Relaxed structures from a DFT study of interstitial Zn at the Al core of the 30° Shockley partial in AlP (F-43m)

They can include metastable forms and reference structures, such as a clean host or a free molecule. Learned potentials proposed many of the starting structures, and made any amorphous part.

The defect in the perfect supercell (Al288P288Zn, charge +1, net moment 1 μB), relaxed in r2SCAN:
577
Lattice="20.1282 -18.9771 0 20.1282 18.9771 0 0 0 15.4947" pbc="T T T"
P 20.131 -16.576 0.004
Al 22.38 -15.798 0.006
P 15.652 -13.432 0.001
P 22.368 -13.433 0.001
Al 17.889 -12.643 0.002
Al 24.607 -12.644 0.001
P 11.182 -10.277 0
P 17.891 -10.275 0
P 24.602 -10.275 0
Al 13.417 -9.484 0
Al 20.128 -9.484 0
Al 26.839 -9.486 0
P 13.419 -7.114 0
P 20.128 -7.115 0
P 26.836 -7.116 0
Al 8.949 -6.326 0
Al 15.655 -6.323 0
Al 22.364 -6.324 0
Al 29.071 -6.326 0
P 8.949 -3.954 0
P 15.656 -3.953 0
P 22.364 -3.953 0
P 29.07 -3.954 0
P 35.757 -3.966 0.004
Al 4.495 -3.167 0.004
Al 11.186 -3.162 0
Al 17.892 -3.163 0
Al 24.599 -3.163 0
Al 31.302 -3.163 0.002
P 4.491 -0.793 0.013
P 11.185 -0.79 0
P 17.892 -0.791 0
P 24.599 -0.792 0
P 31.3 -0.791 0.001
P 37.998 -0.775 0.034
Al 6.729 0.004 0.004
Al 13.422 0 0
Al 20.128 -0.002 0
Al 26.833 0 0
Al 33.526 0.009 0.007
P 6.713 2.374 0.001
P 13.42 2.371 0
P 20.128 2.37 0
P 26.836 2.372 0
P 33.541 2.377 0.001
Al 8.952 3.165 0.001
Al 15.657 3.16 0
Al 22.364 3.159 0
Al 29.069 3.165 0
Al 35.768 3.18 0.007
P 8.947 5.536 0
P 15.655 5.532 0
P 22.365 5.532 0
P 29.073 5.536 0
Al 11.184 6.324 0
Al 17.892 6.318 0.001
Al 24.601 6.322 0
Al 31.307 6.329 0
P 11.18 8.696 0
P 17.891 8.693 0.001
P 24.602 8.695 0
Al 13.415 9.48 0.001
Al 20.131 9.468 0.004
Al 26.839 9.486 0
P 20.137 11.845 0.013
P 13.412 11.855 0.001
P 26.84 11.859 0.001
Al 15.645 12.632 0.006
Al 22.376 12.632 0.004
P 22.383 15.011 0.019
Al 20.166 -18.923 0.061
Al 17.853 15.761 0.062
Al 19.008 -15.797 1.95
P 19.009 -13.432 1.939
P 25.721 -13.44 1.937
Al 14.531 -12.643 1.939
Al 21.248 -12.643 1.939
P 14.535 -10.274 1.937
P 21.246 -10.275 1.937
P 27.955 -10.279 1.937
Al 10.064 -9.487 1.937
Al 16.772 -9.484 1.937
Al 23.484 -9.485 1.937
P 10.065 -7.116 1.937
P 16.773 -7.114 1.936
P 23.482 -7.115 1.937
P 30.189 -7.118 1.937
Al 12.302 -6.323 1.936
Al 19.01 -6.324 1.937
Al 25.718 -6.325 1.937
Al 32.423 -6.33 1.939
P 5.599 -3.956 1.941
P 12.302 -3.952 1.937
P 19.01 -3.953 1.936
P 25.717 -3.954 1.937
P 32.419 -3.956 1.939
Al 7.837 -3.163 1.939
Al 14.539 -3.162 1.937
Al 21.246 -3.163 1.936
Al 27.951 -3.163 1.937
Al 34.648 -3.167 1.95
P 7.837 -0.791 1.941
P 14.539 -0.791 1.937
P 21.245 -0.792 1.936
P 27.951 -0.791 1.937
P 34.644 -0.793 1.941
Al 3.373 0.009 1.946
Al 10.074 0.001 1.939
Al 16.775 -0.001 1.937
Al 23.481 -0.002 1.936
Al 30.182 0.002 1.939
P 3.359 2.376 1.939
P 10.067 2.373 1.937
P 16.774 2.371 1.937
P 23.482 2.37 1.936
P 30.188 2.373 1.937
P 36.897 2.393 1.941
Al 5.6 3.168 1.938
Al 12.304 3.162 1.937
Al 19.01 3.159 1.937
Al 25.717 3.162 1.937
Al 32.42 3.169 1.94
P 12.301 5.534 1.937
P 19.01 5.532 1.937
P 25.719 5.534 1.937
P 32.426 5.538 1.937
Al 7.83 6.327 1.937
Al 14.538 6.322 1.937
Al 21.248 6.316 1.938
Al 27.954 6.326 1.937
P 14.536 8.695 1.937
P 21.25 8.689 1.941
P 27.956 8.698 1.937
Al 10.063 9.487 1.937
Al 16.772 9.478 1.938
Al 23.486 9.479 1.939
P 16.771 11.855 1.939
P 23.488 11.854 1.941
Al 19.008 12.631 1.946
Al 25.726 12.647 1.938
Al 21.254 15.809 1.946
P 1.134 -0.795 1.958
Al 36.848 0.038 2.015
P 19.019 15.01 1.958
Al 20.129 -18.967 3.885
P 20.13 -16.6 3.876
Al 22.369 -15.807 3.876
P 15.651 -13.432 3.876
P 22.365 -13.439 3.874
Al 17.888 -12.642 3.876
Al 24.604 -12.648 3.874
P 11.182 -10.277 3.873
P 17.89 -10.274 3.874
P 24.601 -10.278 3.874
Al 13.416 -9.483 3.873
Al 20.128 -9.484 3.874
Al 26.837 -9.488 3.874
P 13.418 -7.113 3.873
P 20.128 -7.114 3.874
P 26.836 -7.117 3.874
Al 8.949 -6.326 3.874
Al 15.655 -6.323 3.873
Al 22.364 -6.324 3.874
Al 29.07 -6.327 3.874
P 8.95 -3.954 3.875
P 15.656 -3.952 3.873
P 22.363 -3.954 3.873
P 29.069 -3.954 3.874
P 35.78 -3.957 3.876
Al 4.481 -3.163 3.875
Al 11.187 -3.162 3.874
Al 17.892 -3.163 3.873
Al 24.598 -3.163 3.873
Al 31.301 -3.163 3.876
P 4.481 -0.791 3.877
P 11.187 -0.79 3.875
P 17.892 -0.791 3.873
P 24.598 -0.792 3.873
P 31.3 -0.791 3.876
P 38.024 -0.793 3.884
Al 6.72 0.003 3.876
Al 13.424 0 3.874
Al 20.128 -0.002 3.873
Al 26.831 0 3.873
Al 33.529 0.005 3.881
P 6.713 2.373 3.874
P 13.42 2.372 3.874
P 20.128 2.37 3.874
P 26.835 2.372 3.873
P 33.543 2.375 3.874
Al 8.951 3.164 3.874
Al 15.657 3.161 3.874
Al 22.365 3.158 3.874
Al 29.069 3.165 3.874
Al 35.773 3.178 3.881
P 8.947 5.536 3.874
P 15.656 5.533 3.874
P 22.366 5.53 3.875
P 29.072 5.536 3.873
Al 11.184 6.325 3.874
Al 17.892 6.32 3.874
Al 24.601 6.321 3.874
Al 31.307 6.329 3.874
P 11.181 8.697 3.874
P 17.892 8.694 3.874
P 24.603 8.694 3.875
Al 13.417 9.485 3.874
Al 20.129 9.478 3.876
Al 26.839 9.486 3.874
P 13.416 11.859 3.874
P 20.132 11.853 3.877
P 26.84 11.859 3.875
Al 15.65 12.645 3.876
Al 22.368 12.645 3.875
P 22.37 15.02 3.877
Al 17.883 15.81 3.885
Al 19.006 -15.805 5.81
P 19.009 -13.437 5.81
P 25.72 -13.441 5.81
Al 14.53 -12.64 5.81
Al 21.247 -12.646 5.81
P 14.535 -10.272 5.81
P 21.246 -10.277 5.81
P 27.955 -10.279 5.81
Al 10.064 -9.488 5.81
Al 16.771 -9.482 5.81
Al 23.483 -9.486 5.81
P 10.066 -7.116 5.81
P 16.773 -7.113 5.81
P 23.481 -7.116 5.81
P 30.19 -7.117 5.81
Al 12.302 -6.323 5.81
Al 19.01 -6.323 5.81
Al 25.717 -6.326 5.81
Al 32.424 -6.328 5.81
P 5.595 -3.955 5.81
P 12.303 -3.953 5.81
P 19.01 -3.953 5.81
P 25.716 -3.954 5.81
P 32.424 -3.955 5.81
Al 7.834 -3.163 5.81
Al 14.54 -3.162 5.81
Al 21.245 -3.163 5.81
Al 27.949 -3.163 5.81
Al 34.655 -3.162 5.81
P 1.123 -0.791 5.81
P 7.834 -0.791 5.81
P 14.54 -0.791 5.81
P 21.245 -0.792 5.81
P 27.948 -0.791 5.81
P 34.66 -0.79 5.81
Al 3.362 0.004 5.81
Al 10.071 0.001 5.81
Al 16.776 -0.001 5.81
Al 23.481 -0.002 5.81
Al 30.179 0.003 5.81
Al 36.891 0.007 5.81
P 3.357 2.374 5.81
P 10.066 2.373 5.81
P 16.774 2.371 5.81
P 23.483 2.369 5.81
P 30.188 2.374 5.81
P 36.899 2.377 5.81
Al 5.596 3.166 5.81
Al 12.304 3.162 5.81
Al 19.011 3.16 5.81
Al 25.717 3.161 5.81
Al 32.42 3.169 5.81
P 12.301 5.535 5.81
P 19.011 5.532 5.81
P 25.72 5.533 5.81
P 32.426 5.539 5.81
Al 7.83 6.327 5.81
Al 14.538 6.322 5.81
Al 21.248 6.319 5.81
Al 27.954 6.325 5.81
P 14.537 8.696 5.81
P 21.249 8.692 5.81
P 27.957 8.697 5.81
Al 10.063 9.488 5.81
Al 16.772 9.482 5.81
Al 23.485 9.483 5.81
P 16.773 11.857 5.81
P 23.486 11.858 5.81
Al 19.008 12.643 5.81
Al 25.723 12.649 5.81
P 19.012 15.019 5.81
Al 21.248 15.813 5.81
Al 20.129 -18.967 7.735
P 20.13 -16.6 7.744
Al 22.369 -15.807 7.744
P 15.651 -13.432 7.744
P 22.365 -13.439 7.747
Al 17.888 -12.642 7.744
Al 24.604 -12.648 7.747
P 11.181 -10.277 7.747
P 17.89 -10.274 7.747
P 24.601 -10.278 7.747
Al 13.416 -9.483 7.747
Al 20.128 -9.484 7.747
Al 26.837 -9.488 7.747
P 13.418 -7.113 7.747
P 20.128 -7.114 7.747
P 26.836 -7.117 7.747
Al 8.949 -6.326 7.747
Al 15.655 -6.323 7.747
Al 22.364 -6.324 7.747
Al 29.07 -6.327 7.747
P 8.95 -3.954 7.746
P 15.656 -3.952 7.747
P 22.363 -3.953 7.747
P 29.069 -3.954 7.746
P 35.779 -3.957 7.744
Al 4.48 -3.163 7.746
Al 11.187 -3.162 7.747
Al 17.892 -3.163 7.747
Al 24.598 -3.163 7.747
Al 31.301 -3.163 7.744
P 4.481 -0.791 7.744
P 11.187 -0.79 7.746
P 17.892 -0.791 7.747
P 24.598 -0.792 7.748
P 31.3 -0.791 7.744
P 38.024 -0.793 7.736
Al 6.72 0.003 7.745
Al 13.424 0 7.747
Al 20.128 -0.002 7.747
Al 26.831 0 7.747
Al 33.529 0.005 7.739
P 6.713 2.373 7.747
P 13.42 2.372 7.747
P 20.128 2.37 7.747
P 26.835 2.372 7.747
P 33.542 2.375 7.746
Al 8.951 3.164 7.747
Al 15.657 3.161 7.747
Al 22.364 3.158 7.747
Al 29.069 3.165 7.747
Al 35.773 3.178 7.739
P 8.947 5.536 7.747
P 15.656 5.533 7.747
P 22.366 5.53 7.746
P 29.072 5.536 7.747
Al 11.184 6.325 7.747
Al 17.892 6.32 7.747
Al 24.601 6.322 7.747
Al 31.307 6.329 7.747
P 11.182 8.697 7.747
P 17.892 8.694 7.747
P 24.603 8.694 7.746
Al 13.417 9.485 7.747
Al 20.129 9.478 7.745
Al 26.839 9.486 7.747
P 13.416 11.859 7.747
P 20.131 11.853 7.744
P 26.84 11.859 7.746
Al 15.65 12.645 7.744
Al 22.368 12.645 7.746
P 22.369 15.02 7.744
Al 17.883 15.81 7.735
Al 36.847 0.038 9.604
Al 19.008 -15.797 9.671
P 19.009 -13.432 9.682
P 25.721 -13.44 9.683
Al 14.531 -12.643 9.681
Al 21.248 -12.643 9.682
P 14.535 -10.274 9.684
P 21.246 -10.275 9.683
P 27.955 -10.279 9.684
Al 10.064 -9.487 9.684
Al 16.772 -9.484 9.683
Al 23.484 -9.485 9.683
P 10.065 -7.116 9.684
P 16.773 -7.114 9.684
P 23.482 -7.115 9.684
P 30.189 -7.118 9.683
Al 12.301 -6.323 9.684
Al 19.01 -6.324 9.684
Al 25.718 -6.325 9.684
Al 32.423 -6.33 9.682
P 5.599 -3.956 9.68
P 12.302 -3.952 9.684
P 19.01 -3.953 9.684
P 25.717 -3.954 9.684
P 32.419 -3.956 9.682
Al 7.837 -3.163 9.682
Al 14.539 -3.162 9.684
Al 21.246 -3.163 9.684
Al 27.951 -3.163 9.683
Al 34.648 -3.167 9.671
P 1.133 -0.795 9.663
P 7.837 -0.791 9.68
P 14.539 -0.791 9.684
P 21.245 -0.791 9.684
P 27.95 -0.791 9.683
P 34.643 -0.793 9.678
Al 3.373 0.009 9.675
Al 10.074 0.001 9.682
Al 16.775 -0.001 9.684
Al 23.481 -0.002 9.684
Al 30.182 0.002 9.681
P 3.359 2.376 9.681
P 10.067 2.373 9.683
P 16.774 2.371 9.684
P 23.482 2.37 9.684
P 30.188 2.373 9.683
P 36.897 2.393 9.679
Al 5.6 3.168 9.683
Al 12.304 3.162 9.684
Al 19.01 3.159 9.684
Al 25.717 3.162 9.684
Al 32.42 3.169 9.68
P 12.301 5.534 9.684
P 19.01 5.532 9.683
P 25.719 5.534 9.684
P 32.426 5.538 9.683
Al 7.83 6.327 9.684
Al 14.538 6.322 9.684
Al 21.248 6.316 9.682
Al 27.954 6.326 9.684
P 14.536 8.695 9.684
P 21.25 8.689 9.68
P 27.956 8.698 9.684
Al 10.063 9.487 9.683
Al 16.772 9.478 9.683
Al 23.486 9.48 9.682
P 16.771 11.855 9.681
P 23.488 11.854 9.68
Al 19.008 12.631 9.675
Al 25.725 12.647 9.683
P 19.019 15.011 9.663
Al 21.254 15.809 9.674
Al 20.165 -18.923 11.559
P 20.131 -16.575 11.617
Al 22.38 -15.798 11.615
P 15.652 -13.432 11.619
P 22.368 -13.433 11.62
Al 17.889 -12.643 11.619
Al 24.607 -12.644 11.62
P 11.182 -10.277 11.621
P 17.891 -10.275 11.621
P 24.602 -10.275 11.621
Al 13.417 -9.484 11.621
Al 20.128 -9.484 11.62
Al 26.839 -9.486 11.621
P 13.419 -7.114 11.621
P 20.128 -7.115 11.621
P 26.836 -7.116 11.621
Al 8.949 -6.326 11.621
Al 15.655 -6.324 11.621
Al 22.364 -6.324 11.621
Al 29.071 -6.326 11.62
P 8.949 -3.954 11.62
P 15.656 -3.953 11.621
P 22.364 -3.953 11.621
P 29.07 -3.954 11.621
P 35.757 -3.966 11.617
Al 4.495 -3.166 11.617
Al 11.186 -3.162 11.621
Al 17.892 -3.163 11.621
Al 24.599 -3.163 11.621
Al 31.302 -3.163 11.619
P 4.49 -0.793 11.608
P 11.185 -0.79 11.621
P 17.892 -0.791 11.621
P 24.599 -0.792 11.621
P 31.3 -0.791 11.619
P 37.997 -0.774 11.585
Al 6.729 0.004 11.617
Al 13.422 0 11.621
Al 20.128 -0.002 11.621
Al 26.833 0 11.621
Al 33.526 0.009 11.613
P 6.713 2.374 11.62
P 13.42 2.371 11.621
P 20.128 2.37 11.621
P 26.836 2.372 11.621
P 33.541 2.377 11.62
Al 8.952 3.165 11.62
Al 15.657 3.16 11.621
Al 22.364 3.159 11.621
Al 29.069 3.165 11.62
Al 35.768 3.18 11.613
P 8.947 5.536 11.621
P 15.655 5.532 11.621
P 22.365 5.532 11.621
P 29.073 5.536 11.621
Al 11.184 6.324 11.621
Al 17.892 6.318 11.62
Al 24.601 6.322 11.621
Al 31.307 6.329 11.62
P 11.18 8.696 11.62
P 17.891 8.693 11.62
P 24.602 8.695 11.62
Al 13.415 9.48 11.62
Al 20.131 9.469 11.617
Al 26.839 9.486 11.621
P 20.137 11.845 11.608
P 13.411 11.855 11.62
P 26.84 11.859 11.62
Al 15.645 12.632 11.614
Al 22.376 12.632 11.617
P 22.382 15.011 11.602
Al 17.853 15.762 11.559
Al 19.009 -15.796 13.557
P 19.01 -13.433 13.558
P 25.724 -13.434 13.558
Al 14.531 -12.643 13.557
Al 21.249 -12.643 13.558
P 14.536 -10.275 13.558
P 21.247 -10.275 13.558
P 27.957 -10.276 13.558
Al 10.064 -9.488 13.558
Al 16.772 -9.484 13.558
Al 23.484 -9.485 13.558
P 10.065 -7.116 13.558
P 16.773 -7.114 13.558
P 23.482 -7.115 13.558
P 30.19 -7.117 13.558
Al 12.302 -6.324 13.558
Al 19.01 -6.324 13.558
Al 25.718 -6.325 13.558
Al 32.424 -6.33 13.558
P 5.598 -3.956 13.558
P 12.302 -3.953 13.558
P 19.01 -3.953 13.558
P 25.717 -3.954 13.558
P 32.421 -3.956 13.558
Al 7.838 -3.162 13.558
Al 14.539 -3.162 13.558
Al 21.246 -3.163 13.558
Al 27.951 -3.163 13.558
Al 34.649 -3.167 13.558
P 1.165 -0.774 13.558
P 7.833 -0.791 13.558
P 14.538 -0.791 13.558
P 21.246 -0.791 13.558
P 27.951 -0.791 13.558
P 34.636 -0.794 13.557
Al 3.458 0.038 13.558
Al 10.071 0.001 13.558
Al 16.775 -0.001 13.558
Al 23.481 -0.001 13.558
Al 30.183 0.002 13.557
Al 36.825 0.055 13.557
P 3.364 2.393 13.558
P 10.065 2.372 13.558
P 16.774 2.371 13.558
P 23.482 2.37 13.558
P 30.188 2.373 13.557
P 36.895 2.402 13.557
Al 5.607 3.175 13.558
Al 12.303 3.161 13.558
Al 19.01 3.159 13.558
Al 25.717 3.162 13.558
Al 32.42 3.169 13.557
P 12.299 5.532 13.558
P 19.01 5.532 13.558
P 25.719 5.534 13.558
P 32.426 5.538 13.557
Al 7.834 6.33 13.558
Al 14.536 6.317 13.558
Al 21.247 6.318 13.558
Al 27.954 6.325 13.558
P 14.531 8.69 13.558
P 21.248 8.692 13.558
P 27.956 8.698 13.558
Al 10.064 9.488 13.558
Al 16.767 9.469 13.558
Al 23.485 9.479 13.558
P 16.757 11.845 13.558
P 23.488 11.855 13.558
Al 19.009 12.541 13.558
Al 25.727 12.646 13.558
P 19.01 14.974 13.558
Al 21.321 15.762 13.558
Zn 19.013 17.394 13.556
